Calculated properties

ordered AlP0.5As0.5 (space group No. 8)
functional: GGA-PBE
calculated widest gap near the Fermi level: 1.443 eV
calculated gap between filled and empty levels: 1.443 eV

ordered Sn1.5Ge1.5N4 (space group No. 174)
functional: HSE06@PBE
calculated widest gap near the Fermi level: 1.982 eV
calculated gap between filled and empty levels: 1.982 eV

HfSn3O8 (space group No. 47), N at the O position (N_O) (site 3 of 4), 1 in 16
functional: revPBE
calculated widest gap near the Fermi level: 1.017 eV
calculated gap between filled and empty levels: 1.017 eV

ordered Ga0.5Al0.5N (space group No. 156)
functional: HSE06@PBE
calculated widest gap near the Fermi level: 3.975 eV
calculated gap between filled and empty levels: 3.975 eV